Computed values

* 4H-SiC, complex of a N-on-C substitution and a B-on-Si substitution, in its lowest form at each charge: DFT (r2SCAN) (remark: not checked against measurements) defect relaxation volume for q = 0 -7.0 Å³, rate of change of formation energy with (001) in-plane biaxial tensile strain at charge 0 296 meV/%, strain derivative of the defect formation energy under uniaxial tension along [100], charge state 0 119 meV/%
* ferroelectric orthorhombic HfO2, complex of a Ta-on-Hf substitution and an Al-on-Hf substitution, in its lowest form at each charge: DFT (r2SCAN) (remark: not checked against measurements) V_rel (q = -1, EF = VBM) -3.2 Å³, trace of the relaxation volume tensor for q = -1, EF at the CBM -5.0 Å³
* zincblende GaAs, Mo interstitial, in the lowest form on its migration path: DFT (r2SCAN) (remark: this method missed its lab check) V_rel (q = +2, EF = VBM) 13.7 Å³, trace of the relaxation volume tensor for q = +2, EF at the CBM 49.2 Å³
* wurtzite AlN, complex of a Li-on-Al substitution and a Be-on-Al substitution, in its lowest form at each charge: DD-r2SCAN (remark: the spin is unsure; not checked against measurements) defect relaxation volume for q = 0 0.6 Å³, rate of change of formation energy with (001) in-plane biaxial tensile strain at charge 0 -19 meV/%, dE_f/dε for uniaxial stress ∥ [100] (ε > 0 in tension, q = 0, min. over orientations) -11 meV/%, dE_f/dε for uniaxial stress ∥ [100] (ε > 0 in tension, q = 0, max. over orientations) -2 meV/%
* Al6Re (space group Cmcm), complex of a missing Al atom and the C interstitial, vacancy on the 8f Al site: DFT (r2SCAN) defect relaxation volume (224-site supercell) 0.1 Å³, minimum interatomic distance between the defect atom and Re 1.94 Å, d(C–vac) 1.53 Å
* B1 MgO, complex of a N-on-O substitution and a Li-on-Mg substitution, in its lowest form at each charge: hybrid DFT (HSE06) (remark: not checked against measurements) defect relaxation volume for q = 0 2.7 Å³
* α-Al2O3 (space group R-3c), C on Al's site next to Y on Al's site, in its lowest form at each charge: DD-r2SCAN (remark: not checked against measurements) defect relaxation volume for q = 0 13.4 Å³